DFT results

1. gaseous Sc(tBu)Cl2, name: (tert-butyl)dichloroscandium: ωB97X-D3(BJ) net atomic charge of scandium in the Hirshfeld scheme 0.58 e, t-butyl Hirshfeld charge -0.02 e, Hirshfeld charge per Cl atom -0.28 e